| compound | symmetry | case | theory | remark | result |
|---|---|---|---|---|---|
| aluminium | - | vacancy-mediated vanadium diffusion on the Al sublattice, path: the lowest for long-range travel | PBEsol | - | Em 1.89 eV |
| bixbyite indium sesquioxide | Ia3̄ | migration of the F interstitial, path: the lowest for long-range travel, charge -1 | HSE06 | not checked against measurements | Em 1.78 eV; activation volume for migration (positive when the barrier increases with pressure) 1.3 Å^3; strain derivative of the migration barrier for biaxial strain in the (001) plane (tensile positive), minimum over orientations -52 meV/%; maximum ∂Em/∂ε_biax over orientations, (001) plane, tensile strain positive 52 meV/%; smallest signed change in migration barrier per unit tensile strain over all orientations, uniaxial stress along [110] -53 meV/%; upper limit over orientations of the slope of hopping barrier versus tensile strain, uniaxial loading along [110] 28 meV/% |
| baddeleyite (zirconium oxide) | - | migration of the N_O–V_O pair, path: the lowest for long-range travel along one line, charge -1 | PBEsol | not checked against measurements | Em 2.45 eV |
| ditantalum silicide | I4/mcm | Si self-interstitial | RPBE | the same calculation in r2SCAN missed its lab check on diffusion in compounds | activation energy for migration along [001] 0.93 eV; defect formation energy plus migration barrier along the c axis, stoichiometric crystal at 300 °C 5.90 eV |